Simulation summary

Compound, Symmetry, Functional, Ionisation energy of a hydrogen-like donor [meV], Orbit radius of a donor electron in the hydrogenic model [Å], Total (electronic + ionic) dielectric constant ε0 for screening of a point charge
In4AsP3, Amm2, r²SCAN+rVV10, 4.8, 114.3, 13.2
ZnMg2As2, P3m1, r2SCAN, 5.1, 52.8, 26.3
beta-BiCsS2, -, r²SCAN+rVV10, 77.4, 6.57, 15.1
Ca3As4, Fdd2, r²SCAN+rVV10, 13.7, 28.4, 18.1
Mg2CdSe3, Cmc21, r²SCAN+rVV10, 53.2, 18.1, 7.5
Zn3CdS4, P-43m, r2SCAN, 36.0, 22.7, 8.8
Cd5TeSe4, I-4m2, r2SCAN, 12.1, 57.1, 10.4
Cd3ZnS4, P-43m, r2SCAN, 29.9, 26.6, 9.0